{"formula": "zinc-blende beryllium sulfide", "xc": "PBEsol+D3(BJ)-ATM", "orientationally averaged electronic relative permittivity εr,∞": 5.425, "static refractive index n(0) averaged over directions": 2.329, "ne − no": 0.000}